Calculations on a Zn atom (bonded to 4 O; 3.07 Å from the defect) at an O vacancy holding two H (charge 0; as two H on metals; the missing O was bonded to 2 Ga and 1 Zn; nearest metals Ga at 1.7 Å, Ga at 1.9 Å, Zn at 2.0 Å, Zn at 3.8 Å and In at 3.9 Å) in InGaZnO$_{4}$ (amorphous) with DFT (r2SCAN) (remark: such values missed their lab check; a learned potential made the glass; the sign means little, as η is near 1) yield a ⁶⁷Zn C_Q of -24.8 MHz and an asymmetry η$_{Q}$ of the quadrupole coupling tensor of 0.98.